Computed values

cubic In$_{2}$V$_{2}$O$_{7}$ in Fd-3m, no. 227; r²SCAN+U; bulk modulus: 216 GPa
monoclinic Ti$_{6}$N$_{5}$ in C2/m, no. 12; r²SCAN+rVV10; bulk modulus: 253 GPa
orthorhombic ScTi$_{3}$N$_{4}$ in Cmmm, no. 65; DFT (r2SCAN); bulk modulus: 274 GPa
orthorhombic CaLaGa$_{2}$ in Amm2, no. 38; DFT (r2SCAN); bulk modulus: 47 GPa
tetragonal TaFe$_{2}$B$_{2}$ in I4/mmm, no. 139; DFT (r2SCAN); bulk modulus: 242 GPa
rhombohedral Nb$_{4}$W$_{3}$ in R-3m, no. 166; DFT (r2SCAN); bulk modulus: 233 GPa
ErTi4N6 in Cmcm; DFT (r2SCAN); bulk modulus: 242 GPa
trigonal Bi2 Ce1 Li3 in P-3m1; r²SCAN+rVV10; bulk modulus: 40 GPa
trigonal MgV$_{2}$Ru$_{3}$ in P-3m1, no. 164; DFT (r2SCAN); bulk modulus: 230 GPa
AlGeTe3 in P-31m; r²SCAN+rVV10; bulk modulus: 29 GPa
tetragonal AgPd$_{3}$S$_{4}$ in P4$_{2}$/m, no. 84; DFT (r2SCAN); bulk modulus: 101 GPa
hexagonal ScPdSn in P-62c, no. 190; r²SCAN+rVV10; bulk modulus: 118 GPa